First-principles data

We ran r2SCAN ΔSCF on r2SCAN+rVV10 geometries on an I atom (bonded to Zr of the surface; accepting an H bond from O) of reacted HI (split into I (on Zr) and H (on O)) on clean monoclinic ZrO₂(1̄11) surface (coverage 0.75 per nm²) (remark: its lab check passed, but had no case like this; other products may be lower) and found that its BE(I 3d5/2) relative to E_vac of the surface prior to adsorption (single-line experimental calibration) is 624.00 eV.
When an I atom (bonded to 4 Cu of the surface; one of 2 alike) of reacted SiH2I2 (split into SiH2 (on Cu) and 2 × I (on Cu)) on adsorbate-free Cu(100) (coverage 0.99 per nm²) is calculated with RPBE ΔSCF on r2SCAN+rVV10 geometries (remark: its lab check passed, but had no case like this; other products may be lower), the I 3d5/2 binding energy (referenced to the Fermi level, calibrated to one measured line) is 619.67 eV.
We ran RPBE ΔSCF on r2SCAN+rVV10 geometries on an I atom (bonded to Ti, and to Ni of the surface; one of 2 alike) of intact adsorbed TiI4 on NiSi(010) (clean surface, Pnma indexing, b = shortest axis) (coverage 0.89 per nm²) (remark: its lab check passed, but had no case like this; the thin slab distorts; the surface is metastable, as it has a lower form; partly dissociated, with a bond stretched by over 18%; at best metastable, as a reacted form is lower) and found that its I 3d5/2 binding energy (referenced to the Fermi level, calibrated to one measured line) is 619.20 eV.
When an I atom (in I3Ti; bonded to Ti; one of 3 alike) of reacted TiI4 (split into ClI3Ti (with Cl from the slab, with no bond to the surface) and I (on Si)) on (2×1)-reconstructed Si(100) surface with each dimer atom capped by one Cl (coverage 0.85 per nm²) is calculated with HSE06 ΔSCF on r2SCAN+rVV10 geometries (remark: its lab check passed, but had no case like this; other products may be lower; less sure, as electrons probably drifted into a level that the hole pulls down), the BE(I 3d5/2) relative to E_vac of the surface prior to adsorption (single-line experimental calibration) is 625.50 eV.
We ran r2SCAN ΔSCF on r2SCAN+rVV10 geometries on an I atom (bonded to Ti) of intact adsorbed TiI4 on bare α-Al2O3(0001) (coverage 0.73 per nm²) (remark: its lab check passed, but had no case like this; partly dissociated, with a bond stretched by over 18%; at best metastable, as a reacted form is lower; less sure, as electrons probably drifted into a level that the hole pulls down) and found that its BE(I 3d5/2) relative to E_vac of the surface prior to adsorption (single-line experimental calibration) is 624.02 eV.
We ran PBEsol ΔSCF on r2SCAN+rVV10 geometries on an I atom (in I2Si; bonded to Si; one of 2 alike) of the adsorbed product of the step O-H* + O-SiI3* → (O)2SiI2* + HI (earlier: SiI4 binds at O-H and loses I as HI) on amorphous SiO₂ bearing 4.1 OH groups per square nanometer (coverage 0.69 per nm²) (remark: its lab check passed, but had no case like this; one small patch, and a learned potential made the glass; the surface is metastable, as it has a lower form; the product may have lower forms) and found that its BE(I 3d5/2) relative to E_vac of the surface prior to adsorption (single-line experimental calibration) is 626.21 eV.